At the binary-encounter-Bethe (BEB) theory on G0W0 levels//ωB97X-D3(BJ) level, gaseous InEt (name: ethylindium) (remark: not checked against measurements) shows a total EI cross section (8 eV) of 0.237 Å², a total EI cross section (10 eV) of 0.891 Å², a total EI cross section (12 eV) of 1.51 Å², a total EI cross section (15 eV) of 2.97 Å², a total EI cross section (20 eV) of 5.41 Å² and a total EI cross section (30 eV) of 8.62 Å².

At the binary-encounter-Bethe (BEB) theory on Hartree-Fock orbitals with an ωB97M-V threshold level, gaseous CoCp(PMe3) (name: (cyclopentadienyl)(trimethylphosphine)cobalt) (remark: not checked against measurements) shows a total EI cross section (8 eV) of 0.334 Å², a total EI cross section (10 eV) of 1.27 Å², a total EI cross section (12 eV) of 2.35 Å², a total EI cross section (15 eV) of 4.44 Å², a total EI cross section (20 eV) of 9.52 Å² and a total EI cross section (30 eV) of 17.5 Å².

At the binary-encounter-Bethe (BEB) theory on G0W0 levels//ωB97X-D3(BJ) level, gaseous HfOCl (name: chlorooxohafnium) (remark: not checked against measurements) shows a total EI cross section (8 eV) of 0.0113 Å², a total EI cross section (10 eV) of 0.348 Å², a total EI cross section (12 eV) of 0.784 Å², a total EI cross section (15 eV) of 2.42 Å², a total EI cross section (20 eV) of 4.81 Å² and a total EI cross section (30 eV) of 7.62 Å².

According to binary-encounter-Bethe (BEB) theory on G0W0 levels//ωB97X-D3(BJ), gaseous Hf(OiPr)3 (name: triisopropoxohafnium) (remark: not checked against measurements) has a total EI cross section (8 eV) of 0.542 Å², a total EI cross section (10 eV) of 1.03 Å², a total EI cross section (12 eV) of 2.34 Å², a total EI cross section (15 eV) of 5.83 Å², a total EI cross section (20 eV) of 13.9 Å² and a total EI cross section (30 eV) of 25.5 Å².

At the binary-encounter-Bethe (BEB) theory on G0W0 levels//ωB97X-D3(BJ) level, gaseous Ir(iPr-amd)(C2H4) (name: (N,N'-diisopropylacetamidinato)(ethylene)iridium) (remark: not checked against measurements) shows a total EI cross section (8 eV) of 0.891 Å², a total EI cross section (10 eV) of 2.82 Å², a total EI cross section (12 eV) of 5.00 Å², a total EI cross section (15 eV) of 9.82 Å², a total EI cross section (20 eV) of 19.2 Å² and a total EI cross section (30 eV) of 32.1 Å².

According to binary-encounter-Bethe (BEB) theory on G0W0 levels//ωB97X-D3(BJ), gaseous Si(iPr)3 (name: triisopropylsilicon) (remark: not checked against measurements) has a total EI cross section (8 eV) of 0.144 Å², a total EI cross section (10 eV) of 0.610 Å², a total EI cross section (12 eV) of 1.53 Å², a total EI cross section (15 eV) of 4.83 Å², a total EI cross section (20 eV) of 12.1 Å² and a total EI cross section (30 eV) of 22.4 Å².

At the binary-encounter-Bethe (BEB) theory on G0W0 levels//ωB97X-D3(BJ) level, gaseous CuCp(PH3) (name: (cyclopentadienyl)(phosphine)copper) (remark: not checked against measurements) shows a total EI cross section (8 eV) of 0.196 Å², a total EI cross section (10 eV) of 0.926 Å², a total EI cross section (12 eV) of 1.87 Å², a total EI cross section (15 eV) of 3.98 Å², a total EI cross section (20 eV) of 8.11 Å² and a total EI cross section (30 eV) of 14.2 Å².

At the binary-encounter-Bethe (BEB) theory on G0W0 levels//ωB97X-D3(BJ) level, gaseous TaMe3 (name: trimethyltantalum) (remark: not checked against measurements; a ground state's spin is unsure; spin-contaminated) shows a total EI cross section (8 eV) of 0.816 Å², a total EI cross section (10 eV) of 1.62 Å², a total EI cross section (12 eV) of 2.84 Å², a total EI cross section (15 eV) of 4.97 Å², a total EI cross section (20 eV) of 8.89 Å² and a total EI cross section (30 eV) of 13.7 Å².

According to binary-encounter-Bethe (BEB) theory on G0W0 levels//ωB97X-D3(BJ), gaseous TiCp(OH)2 (name: (cyclopentadienyl)dihydroxotitanium) (remark: not checked against measurements) has a total EI cross section (8 eV) of 0.0609 Å², a total EI cross section (10 eV) of 0.426 Å², a total EI cross section (12 eV) of 1.33 Å², a total EI cross section (15 eV) of 3.49 Å², a total EI cross section (20 eV) of 7.62 Å² and a total EI cross section (30 eV) of 13.6 Å².

According to binary-encounter-Bethe (BEB) theory on G0W0 levels//ωB97X-D3(BJ), gaseous Co(NH2) (name: amidocobalt) (remark: not checked against measurements; spin-contaminated) has a total EI cross section (8 eV) of 0.0561 Å², a total EI cross section (10 eV) of 0.464 Å², a total EI cross section (12 eV) of 1.06 Å², a total EI cross section (15 eV) of 2.02 Å², a total EI cross section (20 eV) of 3.49 Å² and a total EI cross section (30 eV) of 5.41 Å².

According to binary-encounter-Bethe (BEB) theory on Hartree-Fock orbitals with an ωB97M-V threshold, gaseous CrO2(NEtMe)2 (name: bis(ethylmethylamido)dioxochromium) (remark: not checked against measurements; its ionization threshold is unsure) has a total EI cross section (8 eV) of 0.0520 Å², a total EI cross section (10 eV) of 0.432 Å², a total EI cross section (12 eV) of 0.858 Å², a total EI cross section (15 eV) of 2.19 Å², a total EI cross section (20 eV) of 6.94 Å² and a total EI cross section (30 eV) of 14.9 Å².

According to binary-encounter-Bethe (BEB) theory on G0W0 levels//ωB97X-D3(BJ), gaseous SiH2Ph (name: dihydrido(phenyl)silicon) (remark: not checked against measurements) has a total EI cross section (8 eV) of 0.0405 Å², a total EI cross section (10 eV) of 0.523 Å², a total EI cross section (12 eV) of 1.53 Å², a total EI cross section (15 eV) of 3.76 Å², a total EI cross section (20 eV) of 7.87 Å² and a total EI cross section (30 eV) of 13.6 Å².

At the binary-encounter-Bethe (BEB) theory on G0W0 levels//ωB97X-D3(BJ) level, gaseous Ru(OMe) (name: methoxoruthenium) (remark: not checked against measurements) shows a total EI cross section (8 eV) of 0.168 Å², a total EI cross section (10 eV) of 1.02 Å², a total EI cross section (12 eV) of 2.23 Å², a total EI cross section (15 eV) of 3.98 Å², a total EI cross section (20 eV) of 6.73 Å² and a total EI cross section (30 eV) of 10.2 Å².

According to binary-encounter-Bethe (BEB) theory on G0W0 levels//ωB97X-D3(BJ), gaseous Bi(NH2) (name: amidobismuth) (remark: not checked against measurements) has a total EI cross section (8 eV) of 0.0920 Å², a total EI cross section (10 eV) of 0.857 Å², a total EI cross section (12 eV) of 1.79 Å², a total EI cross section (15 eV) of 3.16 Å², a total EI cross section (20 eV) of 4.97 Å² and a total EI cross section (30 eV) of 7.11 Å².

At the binary-encounter-Bethe (BEB) theory on G0W0 levels//ωB97X-D3(BJ) level, gaseous HfCpH2 (name: (cyclopentadienyl)dihydridohafnium) (remark: not checked against measurements) shows a total EI cross section (8 eV) of 0.303 Å², a total EI cross section (10 eV) of 0.830 Å², a total EI cross section (12 eV) of 2.36 Å², a total EI cross section (15 eV) of 4.76 Å², a total EI cross section (20 eV) of 8.75 Å² and a total EI cross section (30 eV) of 14.0 Å².

At the binary-encounter-Bethe (BEB) theory on G0W0 levels//ωB97X-D3(BJ) level, gaseous MoCp2(NH2) (name: amidobis(cyclopentadienyl)molybdenum) (remark: not checked against measurements) shows a total EI cross section (8 eV) of 1.41 Å², a total EI cross section (10 eV) of 3.14 Å², a total EI cross section (12 eV) of 5.55 Å², a total EI cross section (15 eV) of 9.81 Å², a total EI cross section (20 eV) of 17.2 Å² and a total EI cross section (30 eV) of 27.2 Å².

At the binary-encounter-Bethe (BEB) theory on Hartree-Fock orbitals with an ωB97M-V threshold level, gaseous CoEt(CO)3 (name: tricarbonyl(ethyl)cobalt) (remark: not checked against measurements; its ionization threshold is unsure) shows a total EI cross section (8 eV) of 0.0630 Å² and a total EI cross section (12 eV) of 1.03 Å².

At the binary-encounter-Bethe (BEB) theory on G0W0 levels//ωB97X-D3(BJ) level, gaseous TeMe(NiPr2) (name: (diisopropylamido)(methyl)tellurium) (remark: not checked against measurements) shows a total EI cross section (8 eV) of 0.164 Å², a total EI cross section (10 eV) of 1.32 Å², a total EI cross section (12 eV) of 2.63 Å², a total EI cross section (15 eV) of 5.89 Å², a total EI cross section (20 eV) of 12.6 Å² and a total EI cross section (30 eV) of 21.8 Å².

At the binary-encounter-Bethe (BEB) theory on G0W0 levels//ωB97X-D3(BJ) level, gaseous HfBr(NMe2) (name: bromo(dimethylamido)hafnium) (remark: not checked against measurements; the spin-orbit correction may lower a closed shell slightly too much) shows a total EI cross section (8 eV) of 0.646 Å², a total EI cross section (10 eV) of 1.66 Å², a total EI cross section (12 eV) of 3.13 Å², a total EI cross section (15 eV) of 5.79 Å², a total EI cross section (20 eV) of 9.91 Å² and a total EI cross section (30 eV) of 15.0 Å².

According to binary-encounter-Bethe (BEB) theory on G0W0 levels//ωB97X-D3(BJ), gaseous SeMePh (name: methyl(phenyl)selenium) (remark: not checked against measurements) has a total EI cross section (8 eV) of 0.0501 Å², a total EI cross section (10 eV) of 0.756 Å², a total EI cross section (12 eV) of 2.04 Å², a total EI cross section (15 eV) of 4.61 Å², a total EI cross section (20 eV) of 9.45 Å² and a total EI cross section (30 eV) of 16.2 Å².

At the binary-encounter-Bethe (BEB) theory on Hartree-Fock orbitals with an ωB97M-V threshold level, gaseous IrCp(vtms) (name: (cyclopentadienyl)(vinyltrimethylsilane)iridium) (remark: not checked against measurements) shows a total EI cross section (8 eV) of 0.474 Å², a total EI cross section (10 eV) of 1.21 Å², a total EI cross section (12 eV) of 2.88 Å², a total EI cross section (15 eV) of 6.25 Å², a total EI cross section (20 eV) of 13.6 Å² and a total EI cross section (30 eV) of 24.1 Å².

At the binary-encounter-Bethe (BEB) theory on Hartree-Fock orbitals with an ωB97M-V threshold level, gaseous Cu(nacnac)(SMe2) (name: (dimethyl sulfide)(N,N'-dimethyl-2,4-pentanediiminato)copper) (remark: not checked against measurements) shows a total EI cross section (8 eV) of 0.645 Å², a total EI cross section (10 eV) of 1.43 Å², a total EI cross section (12 eV) of 2.48 Å², a total EI cross section (15 eV) of 4.72 Å², a total EI cross section (20 eV) of 10.8 Å² and a total EI cross section (30 eV) of 20.7 Å².

According to binary-encounter-Bethe (BEB) theory on G0W0 levels//ωB97X-D3(BJ), gaseous AlEt (name: ethylaluminium) (remark: not checked against measurements) has a total EI cross section (8 eV) of 0.0979 Å², a total EI cross section (10 eV) of 0.820 Å², a total EI cross section (12 eV) of 1.50 Å², a total EI cross section (15 eV) of 2.95 Å², a total EI cross section (20 eV) of 5.41 Å² and a total EI cross section (30 eV) of 8.39 Å².

At the binary-encounter-Bethe (BEB) theory on G0W0 levels//ωB97X-D3(BJ) level, gaseous IrCp(cod) (name: (1,5-cyclooctadiene)(cyclopentadienyl)iridium) (remark: not checked against measurements) shows a total EI cross section (8 eV) of 0.280 Å², a total EI cross section (10 eV) of 1.94 Å², a total EI cross section (12 eV) of 4.56 Å², a total EI cross section (15 eV) of 9.79 Å², a total EI cross section (20 eV) of 19.1 Å² and a total EI cross section (30 eV) of 32.0 Å².